Formula	Space group	Theory	Remark	Dissociative adsorption barrier of gas-phase H2 (RPBE) [eV]	H2 dissociation TS energy (RPBE) [eV]
(01-14)-oriented La6AuTe5 surface	P-3m1	RPBE	on (01−14), next to La	0.12	0.12